{"compound": "wurtzite lithium bromide", "space_group": "P6₃mc", "method": "r2SCAN+D4", "density ρ [g cm⁻³]": 2.92, "experiment": "LiBr (cubic, Fm-3m): density = 3.46 g/cm³ (298 K)"}
{"compound": "cubic Li₂PtGe", "space_group": "F4̄3m", "method": "r2SCAN+rVV10", "density ρ [g cm⁻³]": 8.75, "decomposition energy (negative if stable) [meV atom⁻¹]": -35, "cohesive energy E_c [eV per atom]": 4.00, "electronic DOS g(E_F) [per eV per atom]": 0.32}
{"compound": "orthorhombic K₂Ni₃S₄", "space_group": "Fddd", "method": "r2SCAN+rVV10", "density ρ [g cm⁻³]": 3.50, "decomposition energy (negative if stable) [meV atom⁻¹]": -56, "cohesive energy E_c [eV per atom]": 4.07}
{"compound": "Tm2O3", "space_group": "R-3c", "method": "DFT (r2SCAN)", "density ρ [g cm⁻³]": 9.35, "decomposition energy (negative if stable) [meV atom⁻¹]": 48, "experiment": "Tm2O3 (cubic, Ia-3): density = 8.806 g/cm³"}
{"compound": "tetragonal Tl₂HgTe₄", "space_group": "I4̄", "method": "r2SCAN+rVV10", "density ρ [g cm⁻³]": 7.42, "decomposition energy (negative if stable) [meV atom⁻¹]": 75, "cohesive energy E_c [eV per atom]": 2.34}
{"compound": "tetragonal CaMnSi", "space_group": "P4/nmm", "method": "DFT (r2SCAN)", "density ρ [g cm⁻³]": 3.29, "decomposition energy (negative if stable) [meV atom⁻¹]": -84, "cohesive energy E_c [eV per atom]": 3.85}
{"compound": "quartz-type BPO4", "space_group": "P3121", "method": "DFT (r2SCAN)", "density ρ [g cm⁻³]": 3.06, "decomposition energy (negative if stable) [meV atom⁻¹]": 27, "cohesive energy E_c [eV per atom]": 5.94, "experiment": "density = 3.069 g/cm³ (high-pressure trigonal, quartz form, X-ray density)"}
{"compound": "triclinic Fe₂CrO₃F₃", "space_group": "P1̄", "method": "r2SCAN+U", "density ρ [g cm⁻³]": 4.37}
{"compound": "tetragonal LiTcGe₄", "space_group": "I4/mcm", "system": "without spin polarization", "method": "DFT (r2SCAN)", "density ρ [g cm⁻³]": 6.58, "cohesive energy E_c [eV per atom]": 3.98, "electronic DOS g(E_F) [per eV per atom]": 0.43}
{"compound": "trigonal AgMnSbO₆", "space_group": "P312", "method": "DFT-PBE", "density ρ [g cm⁻³]": 5.87, "decomposition energy (negative if stable) [meV atom⁻¹]": 115, "cohesive energy E_c [eV per atom]": 4.09, "electronic DOS g(E_F) [per eV per atom]": 0.53}
{"compound": "tetragonal Sc₂OsB₂", "space_group": "P4/mbm", "method": "DFT-PBE", "density ρ [g cm⁻³]": 7.82, "decomposition energy (negative if stable) [meV atom⁻¹]": 90, "cohesive energy E_c [eV per atom]": 6.39, "electronic DOS g(E_F) [per eV per atom]": 0.46}
{"compound": "W3Mo3C4", "space_group": "P-6m2", "method": "DFT (r2SCAN)", "density ρ [g cm⁻³]": 12.64, "cohesive energy E_c [eV per atom]": 7.11, "electronic DOS g(E_F) [per eV per atom]": 0.379}
{"compound": "tetragonal LiCa₄Ge₂Si", "space_group": "I4/mcm", "method": "DFT (r2SCAN)", "density ρ [g cm⁻³]": 2.72, "decomposition energy (negative if stable) [meV atom⁻¹]": 66, "cohesive energy E_c [eV per atom]": 3.37, "electronic DOS g(E_F) [per eV per atom]": 0.76}
{"compound": "orthorhombic Sr₂AgFeO₅", "space_group": "Ima2", "method": "r2SCAN+U", "density ρ [g cm⁻³]": 5.32, "decomposition energy (negative if stable) [meV atom⁻¹]": 72, "electronic DOS g(E_F) [per eV per atom]": 0.10}
{"compound": "cubic TiMnCoSi", "space_group": "F4̄3m", "method": "DFT (r2SCAN)", "density ρ [g cm⁻³]": 6.89, "cohesive energy E_c [eV per atom]": 4.87}
{"compound": "tetragonal Ca₁₂Ni₂Sb₃", "space_group": "I4/mmm", "method": "DFT (r2SCAN)", "density ρ [g cm⁻³]": 3.12, "decomposition energy (negative if stable) [meV atom⁻¹]": 74, "cohesive energy E_c [eV per atom]": 2.98, "electronic DOS g(E_F) [per eV per atom]": 0.46}
{"compound": "UMgRu2", "space_group": "Fm-3m", "method": "DFT-PBE", "density ρ [g cm⁻³]": 11.16, "cohesive energy E_c [eV per atom]": 5.50, "electronic DOS g(E_F) [per eV per atom]": 1.91}
{"compound": "trigonal Cu₃Al₂", "space_group": "P3̄m1", "method": "DFT (r2SCAN)", "density ρ [g cm⁻³]": 5.82, "decomposition energy (negative if stable) [meV atom⁻¹]": 79, "cohesive energy E_c [eV per atom]": 3.93, "electronic DOS g(E_F) [per eV per atom]": 0.25, "experiment": "Cu3Al2 (δ): density = 6.25 g/cm³"}
{"compound": "Ba3W2O9", "space_group": "R-3c", "method": "r2SCAN+rVV10", "density ρ [g cm⁻³]": 7.51, "cohesive energy E_c [eV per atom]": 6.49}
{"compound": "tetragonal NaCuMnS₂", "space_group": "P4/nmm", "method": "DFT (r2SCAN)", "density ρ [g cm⁻³]": 3.40, "decomposition energy (negative if stable) [meV atom⁻¹]": 123, "cohesive energy E_c [eV per atom]": 3.67, "electronic DOS g(E_F) [per eV per atom]": 0.44}
{"compound": "monoclinic TlIn₃Te₆", "space_group": "Pm", "method": "DFT (r2SCAN)", "density ρ [g cm⁻³]": 4.26, "cohesive energy E_c [eV per atom]": 2.58}
{"compound": "orthorhombic TlAgSe", "space_group": "Pnma", "method": "vdW-DF-cx", "density ρ [g cm⁻³]": 9.14, "decomposition energy (negative if stable) [meV atom⁻¹]": -17, "experiment": "density = 8.93 g/cm³ (TiNiSi type, X-ray diffraction)"}
{"compound": "tetragonal KTlRuCl₄", "space_group": "I4mm", "method": "r2SCAN+rVV10", "density ρ [g cm⁻³]": 4.60, "decomposition energy (negative if stable) [meV atom⁻¹]": 149, "cohesive energy E_c [eV per atom]": 3.38}
{"compound": "NaVF3", "space_group": "R-3c", "method": "r2SCAN+U+rVV10", "density ρ [g cm⁻³]": 3.52, "decomposition energy (negative if stable) [meV atom⁻¹]": 23}
{"compound": "trigonal Eu₂CH₂", "space_group": "P3̄m1", "method": "DFT (r2SCAN)", "density ρ [g cm⁻³]": 6.65, "cohesive energy E_c [eV per atom]": 3.48}
{"compound": "trigonal CaAl₂Si₂", "space_group": "P3̄m1", "method": "DFT (r2SCAN)", "density ρ [g cm⁻³]": 2.37, "decomposition energy (negative if stable) [meV atom⁻¹]": -69, "cohesive energy E_c [eV per atom]": 4.08, "electronic DOS g(E_F) [per eV per atom]": 0.09}
{"compound": "rhombohedral CoAl₂CrO₆", "space_group": "R3", "method": "DFT-PBE", "density ρ [g cm⁻³]": 4.78, "cohesive energy E_c [eV per atom]": 5.66}
{"compound": "orthorhombic Rb₂MnTiCl₆", "space_group": "Pmma", "method": "r2SCAN+U+rVV10", "density ρ [g cm⁻³]": 3.09, "decomposition energy (negative if stable) [meV atom⁻¹]": -4}
{"compound": "orthorhombic Cs₂BiClF₄", "space_group": "Amm2", "method": "DFT (r2SCAN)", "density ρ [g cm⁻³]": 5.15, "decomposition energy (negative if stable) [meV atom⁻¹]": 21, "cohesive energy E_c [eV per atom]": 3.67}
{"compound": "rhombohedral TiNi₃", "space_group": "R3̄m", "method": "DFT (r2SCAN)", "density ρ [g cm⁻³]": 8.17, "cohesive energy E_c [eV per atom]": 5.12, "electronic DOS g(E_F) [per eV per atom]": 0.228}
{"compound": "trigonal BaInGeH", "space_group": "P3m1", "method": "DFT (r2SCAN)", "density ρ [g cm⁻³]": 5.65, "decomposition energy (negative if stable) [meV atom⁻¹]": -31, "cohesive energy E_c [eV per atom]": 3.24}
{"compound": "tetragonal Gd₂RhPd₃Sn₂", "space_group": "P4̄m2", "method": "DFT-PBE", "density ρ [g cm⁻³]": 10.25, "decomposition energy (negative if stable) [meV atom⁻¹]": 40, "cohesive energy E_c [eV per atom]": 4.60, "electronic DOS g(E_F) [per eV per atom]": 0.58}